Simulation summary

[GW (G0W0@r²SCAN)] cesium tribromogermanate (P4mm), start: r²SCAN: calculated band gap = 1.5 eV
[DFT-r2SCAN] Al3AsSeS2 (Pm): calculated least direct gap = 1.58 eV
[r²SCAN+rVV10] Sr3As2O2Te4 (C2): lowest optical vibration at Γ = 27 cm⁻¹, highest vibration at Γ, with the longitudinal shift = 663 cm⁻¹
[r²SCAN+rVV10] Na5Bi4 (Immm): net moment = 0.0 μB per atom
[a fit to the RPA's screening (on r²SCAN's bands)] valentinite (antimony sesquioxide): inverse range of the screening = 1.28 Å⁻¹
[r²SCAN+rVV10] CsAcGeTe4 (P21): depth of the polar well = 5.9 meV per atom, barrier to reversing the polarisation = 5.9 meV per atom
[DFT-r2SCAN] LiTiNS (P4/nmm), without spin polarization: volume = 16 Å³ per atom
[the Bethe-Salpeter equation (on r²SCAN's bands, from G0W0's gap)] ordered Ga0.5Al1.5O3 (R3), gap: G0W0: calculated photon energy of the first bright exciton (counted from G0W0's gap) = 7.73 eV
[DFT-r2SCAN] HgPbP2 (I-42d): energy of formation = 0.2 eV per atom
[DFT-PBEsol] Zr6NiTe2 (P-62m): resistivity at 300 K = 43 μΩ cm
[an independent-particle absorption spectrum (r²SCAN, shifted to HSE06's gap)] boron trisulfide (Cm): birefringence at 589 nm = 0.623, refractive index at 589 nm = 2.08, calculated height of the onset of absorption above the band gap = 0.13 eV
[DFT-HSE06] ordered SrSn0.5Si0.5O3 (Fm-3m): calculated band gap = 3.7 eV